B-V2O5 (C2/c)
functional: r2SCAN meta-GGA
static relative permittivity: 93
lab value: V2O5 (Pmmn): static permittivity = 13.8